Computed values

crystal & symmetry & theory & remark & result \\
\hline
tetragonal Cl$_{5}$CsPb$_{2}$ & I4/mcm & r²SCAN+rVV10 & - & Cs-projected mean phonon frequency 60 cm⁻¹; Pb-projected mean phonon frequency 60 cm⁻¹; Cl-projected mean phonon frequency 139 cm⁻¹ \\
Mo$_{2}$O$_{13}$V$_{4}$ & P1 & r²SCAN+U and HSE06 & signs depend on the cell's orientation & e11 coefficient 0.11 C/m²; e12 coefficient 0.10 C/m²; e13 coefficient 0.14 C/m²; e14 coefficient -0.03 C/m²; e15 coefficient 0.16 C/m²; e16 coefficient -0.03 C/m² \\